Formula & Space group & Functional & Result \\
\hline
HfTi3Ga2Si4 & Cm & r2SCAN meta-GGA & Hf–neighbour distance averaged over the 8 closest atoms 2.749 Å; Ti–neighbour distance averaged over the 8 closest atoms 2.717 Å \\
monoclinic HfSc5Ru8In2 & P2/m & r2SCAN meta-GGA & Hf–neighbour distance averaged over the 8 closest atoms 2.749 Å; Sc–neighbour distance averaged over the 8 closest atoms 2.771 Å \\